Calculations on a neutral Cu-on-Ag antisite defect (site 2 of 2) in Au12Ag3Cu (P4/mmm) (32-atom supercell, elemental reference states) with BEEF-vdW (remark: doubtful: it includes the strain energy of another functional's geometry) yield a defect formation energy of -0.07 eV.

Calculations on a neutral vacancy on the Al sublattice in ordered In0.75Al0.25Sb (C2) (48-atom supercell, elemental reference states) with DFT (LDA) (remark: doubtful: it includes the strain energy of another functional's geometry) yield a defect formation energy of 2.49 eV.

Calculations on a neutral interstitial N atom in Pt5TlP (P4/mmm) (28-atom supercell, elemental reference states) with DFT-r2SCAN yield a defect formation energy of 2.77 eV.

Calculations on a neutral Mo vacancy (site 1 of 2) in W3Mo4 (I4/mmm) (35-atom cell, Mo-rich) with DFT-HSE06 (remark: doubtful: it includes the strain energy of another functional's geometry) yield a defect formation energy of 4.04 eV.

Calculations on a neutral vacancy on the Sb sublattice (site 2 of 8) in ordered In0.5Ga0.375Al0.125Sb (Pm) (32-atom supercell, elemental reference states) with PET-OMAD-S+D3(BJ) (machine-learned potential) yield a defect formation energy of 2.27 eV.

With DFT-PBEsol, we obtain for a neutral Al-on-Ag antisite defect in RuPtAgAl (F-43m) (32-atom supercell, elemental reference states) a defect formation energy of -3.49 eV.

With DFT-HSE06, we obtain for a neutral interstitial Cu atom in InGa6Sb7 (R3m) (42-atom supercell, elemental reference states) (remark: doubtful: it includes the strain energy of another functional's geometry) a defect formation energy of 1.63 eV.

Calculations on a neutral Sb-on-Pd antisite defect in PdCu4Sb (F-43m) (24-atom supercell, elemental reference states) with rev-vdW-DF2 (remark: doubtful: it includes the strain energy of another functional's geometry) yield a defect formation energy of 1.17 eV.